First-principles data

Formula, System, Functional, Remark, C_Q(¹⁷O) [MHz]
a-Ga-Zn-O (cation ratio Ga:Zn = 5:1), "O atom (bonded to 2 Ga and 1 Zn; 2.89 Å from the defect) at interstitial H (charge -1; as H on metal; nearest metals Ga at 1.7 Å, Zn at 1.7 Å, Ga at 3.0 Å, Ga at 3.1 Å and Ga at 3.2 Å)", HSE06 on r2SCAN geometries, such values missed their lab check; a learned potential made the glass; usually not the lowest form at this charge; includes a lasting rearrangement of the glass, 5.18